DFT results

| compound | system | method | remark | result |
|---|---|---|---|---|
| amorphous In-Ga-Zn oxide (In:Ga:Zn = 1:1:4) | O atom (bonded to 1 In, 1 Ga and 2 Zn; to 1 In, 1 Ga and 1 Zn without the defect; 3.79 Å from the defect) at interstitial H (charge -1; as a hydroxyl; nearest metals Zn at 2.3 Å, Zn at 2.7 Å, Zn at 2.7 Å, Ga at 2.8 Å and In at 2.8 Å) | LAK on r2SCAN geometries | such values missed their lab check; a learned potential made the glass; metals trap two of the electrons, and in HSE06 such forms are almost never as stable as charge +1; includes a lasting rearrangement of the glass | ¹⁷O QCC (C_Q) -2.39 MHz |
| amorphous In-Ga-Zn oxide (In:Ga:Zn = 5:1:6) | O atom (bonded to 3 In and 1 Zn at 1.98 to 2.25 Å), defect-free, quenched sample 7 | r2SCAN with semicore states | such values missed their lab check; a learned potential made the glass | ¹⁷O QCC (C_Q) 1.97 MHz |
| non-crystalline In–Ga–Zn oxide with [In]:[Ga]:[Zn] = 3:2:1 | O atom (bonded to 1 In, 1 Ga and 1 Zn; to 2 In, 1 Ga and 1 Zn without the defect; 3.71 Å from the defect) at interstitial H (charge -1; as a hydroxyl; nearest metals Ga at 2.4 Å, In at 2.7 Å, Ga at 2.8 Å, Ga at 3.0 Å and Ga at 3.0 Å) | HSE06 on r2SCAN geometries | such values missed their lab check; a learned potential made the glass; metals trap two of the electrons, and in HSE06 such forms are almost never as stable as charge +1 | ¹⁷O QCC (C_Q) 3.63 MHz |
| amorphous Ga-Zn oxide (Ga:Zn = 5:1) | O atom (bonded to 3 Ga; 3.25 Å from the defect) at interstitial H (charge -1; as a hydroxyl; nearest metals Zn at 2.3 Å, Ga at 2.3 Å, Ga at 2.4 Å, Ga at 2.7 Å and Ga at 3.0 Å) | HSE06 on r2SCAN geometries | such values missed their lab check; a learned potential made the glass; metals trap two of the electrons; includes a lasting rearrangement of the glass | ¹⁷O QCC (C_Q) 5.53 MHz |
| amorphous Ga-Zn oxide (Ga:Zn = 1:1) | O atom (bonded to 4 Zn; 3.14 Å from the defect) at an O vacancy (charge 0; the missing O was bonded to 2 Ga and 2 Zn; nearest metals Ga at 1.2 Å, Ga at 1.6 Å, Zn at 2.4 Å, Zn at 2.4 Å and Zn at 3.4 Å) | r2SCAN | such values missed their lab check; a learned potential made the glass | ¹⁷O QCC (C_Q) -1.52 MHz; η (EFG) 0.13 |
| non-crystalline In–Ga–Zn oxide with [In]:[Ga]:[Zn] = 10:1:1 | O atom (bonded to 3 In and 1 Zn at 1.99 to 2.49 Å), defect-free, melt-quenched sample 7 | LAK on r2SCAN geometries | such values missed their lab check; a learned potential made the glass | ¹⁷O QCC (C_Q) 3.53 MHz |
| amorphous In-Ga oxide (In:Ga = 3:1) | O atom (bonded to 2 In and 1 Ga; 3.41 Å from the defect) at an O vacancy holding one H (charge -1; as H on metal; the missing O was bonded to 3 In and 1 Ga; nearest metals In at 2.1 Å, In at 2.2 Å, Ga at 2.5 Å, In at 2.7 Å and In at 3.6 Å) | r2SCAN | such values missed their lab check; a learned potential made the glass; it may ionize in a larger cell; metals trap two of the electrons, and in HSE06 such forms are almost never as stable as charge +1 | ¹⁷O QCC (C_Q) 4.89 MHz; η (EFG) 0.50 |
| non-crystalline In–Ga–Zn oxide with [In]:[Ga]:[Zn] = 2:1:3 | O atom (bonded to 1 Ga and 3 Zn; to 1 Ga and 2 Zn without the defect; 2.42 Å from the defect) at interstitial H (charge -1; as H on metal; nearest metals Ga at 1.6 Å, In at 1.9 Å, Zn at 2.7 Å, Zn at 3.0 Å and Ga at 3.2 Å) | r2SCAN | such values missed their lab check; a learned potential made the glass; usually not the lowest form at this charge | ¹⁷O QCC (C_Q) 1.63 MHz; η (EFG) 0.87 |
| a-InZnO (In:Zn = 5:1) | O atom (bonded to 3 In; to 4 In without the defect; 2.83 Å from the defect) at an O vacancy with one H 2.8 Å away (charge -1; as H on metal; the missing O was bonded to 2 In and 1 Zn; the metals nearest to the vacant site are In at 1.8 Å, Zn at 1.9 Å, In at 2.5 Å, Zn at 2.7 Å and In at 3.6 Å) | HSE06 on r2SCAN geometries | such values missed their lab check; a learned potential made the glass; it may ionize in a larger cell; metals trap two of the electrons, and in HSE06 such forms are almost never as stable as charge +1 | ¹⁷O QCC (C_Q) 3.64 MHz |
| a-GaZnO (Ga:Zn = 1:5) | O atom (bonded to 4 Zn; 3.42 Å from the defect) at an O vacancy holding two H (charge 0; as two H on metals; the missing O was bonded to 1 Ga and 3 Zn; nearest metals Zn at 1.6 Å, Ga at 2.0 Å, Zn at 2.2 Å, Zn at 2.3 Å and Ga at 3.3 Å) | HSE06 on r2SCAN geometries | such values missed their lab check; a learned potential made the glass | ¹⁷O QCC (C_Q) 1.72 MHz |
| non-crystalline In–Ga–Zn oxide with [In]:[Ga]:[Zn] = 3:1:1 | O atom (bonded to 3 In and 1 Zn; 3.13 Å from the defect) at an O vacancy with one H 2.7 Å away (charge -1; as H on metal; the missing O was bonded to 2 In and 1 Ga; the metals nearest to the vacant site are In at 1.5 Å, Ga at 1.7 Å, In at 2.9 Å, Zn at 3.2 Å and In at 3.3 Å) | HSE06 on r2SCAN geometries | such values missed their lab check; a learned potential made the glass; metals trap two of the electrons, and in HSE06 such forms are almost never as stable as charge +1; includes a lasting rearrangement of the glass | ¹⁷O QCC (C_Q) 2.65 MHz |
| amorphous In2O3 | O atom (bonded to 3 In; 2.96 Å from the defect) at interstitial H (charge -1; as H on metal; nearest metals In at 1.9 Å, In at 2.0 Å, In at 2.9 Å, In at 3.3 Å and In at 3.4 Å) | r2SCAN | such values missed their lab check; a learned potential made the glass; the structure isn't a minimum in HSE06; usually not the lowest form at this charge | ¹⁷O QCC (C_Q) 5.20 MHz; η (EFG) 0.51 |
| non-crystalline In–Ga–Zn oxide with [In]:[Ga]:[Zn] = 4:1:1 | O atom (bonded to 3 In and 1 Ga; 3.72 Å from the defect) at interstitial H (charge -1; as a hydroxyl; nearest metals In at 2.6 Å, In at 2.7 Å, In at 2.8 Å, Zn at 3.2 Å and In at 3.2 Å) | HSE06 on r2SCAN geometries | such values missed their lab check; a learned potential made the glass; it may ionize in a larger cell; metals trap two of the electrons, and in HSE06 such forms are almost never as stable as charge +1 | ¹⁷O QCC (C_Q) 2.05 MHz |
| a-InGaO (In:Ga = 2:1) | O atom (bonded to 3 In and 1 Ga; 3.69 Å from the defect) at interstitial H (charge -1; as H on metal; nearest metals In at 1.7 Å, Ga at 2.6 Å, In at 2.8 Å, In at 3.0 Å and In at 3.4 Å) | r2SCAN | such values missed their lab check; a learned potential made the glass; usually not the lowest form at this charge; includes a lasting rearrangement of the glass | ¹⁷O QCC (C_Q) -2.87 MHz; η (EFG) 0.34 |
| glassy Ga<sub>2</sub>O<sub>3</sub> | O atom (bonded to 3 Ga; 2.75 Å from the defect) at an O vacancy (charge +2; the missing O was bonded to 2 Ga; nearest metals Ga at 2.5 Å, Ga at 2.9 Å, Ga at 3.2 Å, Ga at 3.4 Å and Ga at 3.6 Å) | LAK on r2SCAN geometries | such values missed their lab check; a learned potential made the glass; includes a lasting rearrangement of the glass | ¹⁷O QCC (C_Q) 6.34 MHz |
| amorphous In-Ga-Zn oxide (In:Ga:Zn = 1:1:2) | O atom (bonded to 2 Ga and 1 Zn; 3.58 Å from the defect) at interstitial H (charge -1; as H on metal; nearest metals Ga at 1.7 Å, In at 1.9 Å, Zn at 2.8 Å, Zn at 2.9 Å and Zn at 3.2 Å) | r2SCAN | such values missed their lab check; a learned potential made the glass; usually not the lowest form at this charge | ¹⁷O QCC (C_Q) 5.57 MHz; η (EFG) 0.13 |